First-principles data

| compound | space group | system | theory | remark | result |
|---|---|---|---|---|---|
| superlattice of alternating rutile TiO2 and GeO2 layers in the (101) orientation | - | 3 and 1 cation planes in turn, stress-free, space group P21/c | DD-PBE0 on r2SCAN+rVV10 geometries | not checked against measurements | calculated band gap 3.30 eV |
| HfO2 | Pca21 | Y on Hf's site next to Zr on Hf's site, charge +1, spin 1, about C1 symmetry, nucleus: O with 3 Hf at 2.13 to 2.27 Å and 1 O at 2.34 Å, with the most spin | PBEsol on HSE06 geometries | the electron may be partly the host's own | isotropic ¹⁷O hyperfine coupling a -14.9 MHz; axial ¹⁷O hyperfine coupling b (A∥ = a + 2b) -33.2 MHz; quadrupole coupling eQVzz/h of ¹⁷O -5.71 MHz; net spin on the atom (in its Voronoi cell) 0.449 electrons |
| α-gallium nitride | - | Cd dopant on a Ga site neighboring interstitial F, charge -1, C1 but nearly Cs symmetry, local vibrational mode: the 5th highest of 8, mostly of atoms other than the defect's F, in a phonon gap | r2SCAN | its lab check passed, but had no case like this | isotope shift of the harmonic wavenumber (¹⁵N in place of ¹⁴N at an N 2.34 Å from the defect's F) -12.0 cm-1 |
| amorphous SiO2 with 1.4 free OH per nm² | - | etch step (*O)3Si(OH) + HF(g) + NH3(g) → (*O)2SiF(OH) + *OH + NH3(g) (HF breaking the Si-O back bond, with NH3 as the proton's relay), at the Si that starts bonded to O at 1.62, O at 1.64, O at 1.64 and O at 1.66 Å, whose 1.66 Å bond breaks, 1.45 nm² cell | HSE06-D3(BJ)//r2SCAN+rVV10 | not checked against measurements; one patch of a glass that a learned potential made; one site of one small amorphous model; the surface is metastable, as it has a lower form | co-adsorption energy of both molecules before reaction (negative if bound) -2.05 eV; reaction energy (from the separated reactants to the separated products) -2.13 eV; reaction energy (from the separated reactants to the separated products, at the best site found) -2.21 eV; reaction energy (from the separated reactants to the adsorbed products, before desorption) -2.87 eV; desorption energy of the gaseous product 0.73 eV |
| N atom transfer from adsorbed HCN to the Al-terminated Ni2Al3(10-11) surface, leaving CH* | - | - | RPBE//rev-vdW-DF2 | not checked against measurements | reaction energy (each species adsorbed separately) -1.91 eV |
| rhombohedral BaTiO3 | R3m | interstitial Pt | r2SCAN | this charge state isn't settled | Bader charge of the Pt atom (defect charge +6) 1.26 e |
| aqueous cleavage of the Si-N bond of SiCl(OH)2-NHSiH3 (a cluster model of nitride with leftover Cl) by two HF | - | 3 further explicit waters, etchant at 1 mol/L, its parts already together, associative path | PBE0-D3(BJ)/SMD//B3LYP-D4 | this method missed its lab check; the change with temperature is unreliable; ωB97M-V's Si-N barriers are far below those from measured etch rates | log10 of the Eyring rate per bond in s⁻¹ (80 °C, 1 mol/L of preassociated etchant) 3.4 |
| gaseous GaMe3(OH2) | - | name: aquatrimethylgallium | G0W0@ωB97X-D3(BJ)//ωB97X-D3(BJ) | - | binding energy of occupied level 1 (counted from the highest, with levels of like energy grouped) 9.3 eV |
| V_O–Cl complex near the a-Al2O3/a-SiO2 interface | - | 1.2 Å into the amorphous Al2O3 from interface 1 | TASK | one site in one model; a metastable level in HSE06; includes a wider rearrangement of the stack; the same calculation in HSE06 missed its lab check | transition level above valence band of amorphous Al2O3 (+1/0) 4.15 eV; transition level above valence band of amorphous Al2O3 (0/-1) 3.97 eV |
| Al4Sb3As | P-43m | Sn on As's site, an ordered alloy, with the pure elements as reservoirs | rev-vdW-DF2 with HSE06 band edges | not checked against measurements | formation energy with Fermi level in mid gap 1.61 eV; most stable charge with Fermi level in mid gap -1 e |
| rutile tin dioxide | - | interstitial S, in the lowest form on its migration path | HSE06 | a rival form or path lies close; not checked against measurements | relaxation volume (charge +2, Fermi level at the valence band top) 17.1 Å³; relaxation volume (charge +2, Fermi level at the conduction band bottom) 34.8 Å³ |
| bixbyite In2O3 | Ia-3 | Zn on In's site next to a vacancy of In, on the In site with 6 O neighbours at a mean 2.18 Å and the In site with 6 O neighbours at a mean 2.19 Å, net spin 0 μB at charge -2 and 1 μB at charge -3, in a metastable form at charge -2 | DD-r2SCAN | one charge is never the lowest (negative U); a lower electronic state was found; the pair isn't bound at some charges; one vibration describes it poorly; the host also self-traps holes; such barriers missed their lab check, and real ones can be far lower | classical capture barrier from the configuration-coordinate curves (hole capture at charge -3) 0.02 eV |